Calculated properties

rock-salt InAs / MACE-MPA-0 (machine-learned potential) / aggregate compressional wave velocity VP: 3.836 km/s / shear sound speed (polycrystalline): 1.998 km/s / Debye temperature from elastic constants: 232.7 K [expt.: InAs (F-43m): longitudinal speed of sound 4.2 km/s, transverse speed of sound 2.35 km/s; InAs (zincblende, F-43m): Debye temperature 251 K (calorimetric, low-temperature limit)]
BeCd3Zn2S6 in P3m1 / LDA / electron effective mass: 0.16 m_e